First-principles data

Compound & Symmetry & Case & Theory & Remark & net magnetic moment μ [μB per atom] \\
\hline
MnFe2Co2 & Imm2 & - & r2SCAN & - & 2.35 \\
NiPdAl4O8 & F-43m & - & PBEsol & - & 0.01 \\
(110) AlMn$_3$ surface & No. 225 & d$_{slab}$ = 6.1 Å & PBE & not the ground state; doubtful: the cells may be in different spin or electronic states, so their differences needn't come from the stated change & 0.88 \\
(001) CuCo$_2$ surface & No. 10 & d$_{slab}$ = 18.5 Å & PBE & - & 1.14 \\
(001) rutile-type chromium(IV) oxide surface & - & d$_{slab}$ = 5.8 Å & LDA & - & 0.67 \\
MnPSe3 & R-3 & - & rev-vdW-DF2 & not the ground state & 0.91 \\
(110) L21 AlMn$_2$V surface & - & d$_{slab}$ = 6.1 Å & r2SCAN & doubtful & 1.02 \\
(11-20) AgCo surface & No. 187 & d$_{slab}$ = 9.3 Å & PBEsol & - & 0.87 \\
CrSb (chromium monoantimonide) & - & slab cut parallel to the (10-10) plane, film thickness ~10 Å & PBEsol & - & 1.51 \\
WNiPbSrO$_6$ & No. 216 & - & SCAN & - & 0.20 \\
MnCoAl2 & P4/mmm & - & PBEsol & - & 0.51 \\
K2NiF4-type CrSr$_2$O$_4$ & - & - & PBEsol & - & 0.28 \\
SnVSSe$_3$ & No. 8 & - & PBE & - & 0.10 \\
MnBi (manganese bismuthide) & No. 194 & (11-20) surface, d$_{slab}$ = 6.3 Å & LDA & - & 1.74 \\
O'3-sodium nickel dioxide & - & - & r2SCAN & - & 0.25 \\
FeMgF$_4$ & No. 65 & - & HSEsol & - & 0.67 \\